DFT results

DFT (r2SCAN) run on ScZr₂Co (Pnma, #62), (110) surface, slab thickness = 7.6 Å finished: surface formation energy = 1.73 J/m^2
hybrid DFT (HSE06) run on TiVO₄ (C222₁, #20), (110) surface, slab thickness = 13.8 Å (remark: doubtful: it includes the strain energy of another functional's geometry) finished: surface formation energy = 0.92 J/m^2
SevenNet-0 (machine-learned potential) run on CaCu₂As₂ (P4/nmm, #129), (100) surface, slab thickness = 8.2 Å finished: surface formation energy = 0.55 J/m^2
hybrid DFT (HSE06) run on Fe₆PdNi₅ (Cmmm, #65), (010) surface, slab thickness = 10.6 Å (remark: doubtful: it includes the strain energy of another functional's geometry) finished: surface formation energy = 2.04 J/m^2
r2SCAN+D3(BJ) run on HfZr₂TiN₄ (C2/m, #12), (010) surface, slab thickness = 4.7 Å (remark: doubtful: it includes the strain energy of another functional's geometry) finished: surface formation energy = 3.30 J/m^2
hybrid DFT (HSE06) run on AuAsTe (C2/m, #12), (001) surface, slab thickness = 13.1 Å (remark: doubtful: it includes the strain energy of another functional's geometry) finished: surface formation energy = 0.04 J/m^2
r2SCAN+D3(BJ) run on In₂Te₃ (R-3c, #167), (0001) surface, slab thickness = 13.3 Å (remark: doubtful: it includes the strain energy of another functional's geometry) finished: surface formation energy = 0.17 J/m^2
r2SCAN+D3(BJ) run on ordered MgS₀.₂Se₀.₈ (Immm, #71), (010) surface, slab thickness = 10.8 Å (remark: doubtful: it includes the strain energy of another functional's geometry) finished: surface formation energy = 0.59 J/m^2
hybrid DFT (HSE06) run on Ta2WMoP4 (P-6m2), (11-20) surface, 6.5 Å film (remark: doubtful: it includes the strain energy of another functional's geometry) finished: surface formation energy = 2.68 J/m^2
DFT (PBEsol) run on Ir₃Co₄ (R-3m, #166), (11-20) surface, slab thickness = 5.2 Å finished: surface formation energy = 2.98 J/m^2
DFT (r2SCAN) run on Ba5AgZn4 (P4/mmm), (110) surface, 8.5 Å film finished: surface formation energy = 0.48 J/m^2
PET-OMat-S (machine-learned potential) run on ErPd2Si2 (I4/mmm), (100) surface, 4.1 Å film finished: surface formation energy = 1.40 J/m^2
PET-OMat-S (machine-learned potential) run on Sc₃RhNi₂ (P4/mmm, #123), (110) surface, slab thickness = 8.9 Å finished: surface formation energy = 1.29 J/m^2
SCAN+rVV10 run on ZrInSb₂ (Amm2, #38), (010) surface, slab thickness = 5.9 Å (remark: doubtful: it includes the strain energy of another functional's geometry) finished: surface formation energy = 1.17 J/m^2
hybrid DFT (HSE06) run on ZrCuAl (P-62m, #189), (10-10) surface, slab thickness = 5.7 Å (remark: doubtful: it includes the strain energy of another functional's geometry) finished: surface formation energy = 2.23 J/m^2
hybrid DFT (HSE06) run on RhPtNiGa (F-43m), (110) surface, 8.4 Å film (remark: doubtful: it includes the strain energy of another functional's geometry) finished: surface formation energy = 1.09 J/m^2